DFT results

LuScNb2Si2 (lutetium scandium niobium silicide) [P4mm, No. 99]; rSCAN (remark: doubtful: it includes the strain energy of another functional's geometry); energy of mixing ΔE_mix (reference states: ScNbSi and LuNbSi, both in space group P4/nmm): 3.021 meV/atom